{"formula": "Ni3Pd6Te", "sg": "C2/m", "xc": "r2SCAN", "largest atomic magnetic moment [μB]": 1.08, "net magnetization [T]": 0.00, "absolute spin polarisation at the Fermi level [%]": 0.00, "energy gain of the FM state over the most stable alternative spin configuration [meV per magnetic atom]": -4}